Ba3Zr2O7 (Ruddlesden-Popper), stress-free, space group Cmcm, the ideal Ruddlesden-Popper cell's axes a ≤ b by PBEsol (remark: functionals give different space groups) => lattice constant a 4.182 Å, cell parameter along the b axis 4.182 Å, unit-cell dimension c 21.642 Å, V/f.u. 189.22 Å3
Zn and Si co-doped wurtzite AlN (16.7% and 16.7% of cation sites, respectively), (0001) layer biaxially strained by +2%, one Al32Zn8Si8N48 quasirandom cell, no configurational averaging by LDA (remark: not checked against measurements) => a 3.141 Å, cell length c 4.907 Å